DFT results

Q: What does PW6B95-D3(BJ)//ωB97X-D3(BJ) give for the gas-phase silylation Hf(CH3O)4 + SiH4 → Hf(CH3O)3(SiH3) + CH3OH (remark: not checked against measurements)?
A: The reaction enthalpy at 298 K is 155.4 kJ/mol.

Task: estimate the HSE06 ΔSCF on r2SCAN+rVV10 geometries result for a surface Hf atom (bonded to 6 O, and to As of the adsorbate; 1.9 Å below the adsorbate-free surface's top heavy atom) beside intact adsorbed AsH3 on surface-hydroxylated m-HfO₂(1̄11) (2.3 OH_t and 2.3 OH_br per nm²) (adsorbate coverage of 0.76 per nm²) (remark: its lab check passed, but had no case like this; less sure for a transition metal in a compound).
Answer: core-level Hf 4f7/2 binding-energy shift (relative to the substrate's own line) 0.10 eV